First-principles data

* Si4GeC3 in P-43m: PET-OMat-S (machine-learned potential) formation energy 0.19 eV per atom
* SnGeS2Se2 in P2/m: PBE+D3(BJ) formation energy -0.33 eV per atom